When a (11-20) slab of TaRu (space group R-3m, rhombohedral) (7.3 Å film) is calculated with DFT-PBEsol, the surface energy is 2.6 J/m².
When a Sn-for-Ga substitution (Sn_Ga) (next to 1 As and 3 P) in Ga3PAsSb (space group P3m1, trigonal) (1 in 12) is calculated with DFT-PBE, the lattice constant a is 4.178 Å, the lattice constant c is 10.14 Å, the mean distance from the doped site to its 4 nearest neighbours is 2.647 Å and the change in volume per atom is 3.014 %.
When ordered Cd0.25Hg0.75S0.5Te0.5 (space group Cmm2, orthorhombic) is calculated with DFT (LDA), the elastic Debye temperature is 144.3 K.
We ran optB86b-vdW on a 2D sheet of ordered W0.5Mo0.5Te2 (space group Pmn2_1, orthorhombic) (1 layer) and found that its density of states within about 0.2 eV of the Fermi level is 0.198 states/eV per atom.
When a (0001) slab of hcp Zn (space group P6_3/mmc, hexagonal) (9.8 Å film) is calculated with DFT-PBE, the mean distance to the nearest neighbour is 2.656 Å, the distance between the film's outermost nuclei is 7.286 Å and the shortest distance between two atoms is 2.656 Å.
When a (100) slab of rutile TiO2 (space group P4_2/mnm, tetragonal) (11.5 Å film) is calculated with DFT-PBEsol, the theoretical band gap is 2.1 eV. Experiment gives bulk TiO2 (rutile, P42/mnm) a band gap of 3.0 eV (direct).
When a neutral Mg vacancy (site 3 of 3) in Mg5Zn2O7 (space group C2/m) (42-atom cell) is calculated with DFT-PBE, the largest spin moment on one atom is 0.177 μB.
When a (100) slab of ordered Mg0.2Cd0.8Se0.4Te0.6 (space group I-4m2, tetragonal) (6.7 Å film) is calculated with vdW-DF (remark: doubtful: it includes the strain energy of another functional's geometry), the surface energy is 0.4 J/m².
We ran DFT-PBEsol on a (010) slab of α′-Ga2S3 (space group Cc, monoclinic) (6.4 Å film) and found that its surface energy is 0.4 J/m².
When Heusler TiRu2Al is calculated with DFT-PBEsol, the lattice constant a is 6.024 Å, the density is 8.416 g/cm³, the mean distance to the nearest neighbour is 2.608 Å and the shortest distance between two atoms is 2.608 Å.
When a neutral Cd antisite on the Mg site (Cd_Mg) (site 2 of 3) in ordered Mg0.75Cd0.125Zn0.125O (space group P4/mmm, tetragonal) (32-atom cell, from the pure elements) is calculated with MACE-MPA-0 (machine-learned potential), the defect formation energy is 4.2 eV.
We ran HSE06@PBE on Mg2Pt3O8 (space group R-3m, rhombohedral) and found that its theoretical smallest direct gap is 3.547 eV.